Eu2TeS (space group R-3m) by PBE => net spin moment 3.50 μB/atom
CaCu2O4 (space group Cmmm) by r2SCAN => net spin moment 0.00 μB/atom
Na2TcI6 (space group R-3) by r²SCAN+rVV10 => net spin moment 0.00 μB/atom
YMn3NiB (space group P6/mmm) by r2SCAN => net spin moment 1.62 μB/atom
Lu2TiO5 (space group P21/m) by r2SCAN => net spin moment 0.00 μB/atom
Mg4Cr3O13 (space group I-42m) by PBE => net spin moment 0.00 μB/atom
La2MgBi2 (space group P4/mbm) by r2SCAN => net spin moment 0.00 μB/atom
NiICl (space group I4/m) by r²SCAN+rVV10 => net spin moment 0.00 μB/atom
KSrVO4 (space group Pnma) by r2SCAN => net spin moment 0.00 μB/atom
Co2IrPd2 (space group P63/mmc) by r2SCAN (remark: the magnetic order is undecided) => net spin moment 1.09 μB/atom
BaHf2NbN5 (space group Immm) by r2SCAN => net spin moment 0.00 μB/atom
Ca2SiS4 (space group Fd-3m) by r2SCAN => net spin moment 0.00 μB/atom
FeV2Se4 (space group Cmmm) by r2SCAN => net spin moment 0.00 μB/atom
half-Heusler ZrNiBi by PBE => net spin moment 0.00 μB/atom
KCd2AlS4 (space group I-42m) by r²SCAN+rVV10 => net spin moment 0.00 μB/atom
CrNbF6 (space group I4/mmm) by r²SCAN+U => net spin moment 0.00 μB/atom
Co3Cr5O12 (space group R3) by PBE => net spin moment 0.15 μB/atom
LiF (space group P63/mmc) by HSE06 => net spin moment 0.00 μB/atom
CuC3NH4I (space group P-1) by r²SCAN+rVV10 => net spin moment 0.00 μB/atom
Rb2Pd3S4 (space group P6_222) by HSEsol => net spin moment 0.00 μB/atom
La4O4Se3 (space group Amm2) by HSE06 => net spin moment 0.00 μB/atom
spinel Y2CdSe4 (space group Fd-3m) by r²SCAN+rVV10 => net spin moment 0.00 μB/atom
Na2AuP (space group Cmcm) by r²SCAN+rVV10 => net spin moment 0.00 μB/atom
LiCo2CrO4 (space group C2/c) by r²SCAN+U => net spin moment 1.12 μB/atom